First-principles data

TiV5 (space group #65), (100) slab, 8.6 Å thick by TM (remark: doubtful: it includes the strain energy of another functional's geometry) => surface formation energy 2.71 J/m^2
Pr2O2Te (space group I4/mmm), (101) surface, 7.6 Å film by PBEsol+SOC => surface formation energy 0.84 J/m^2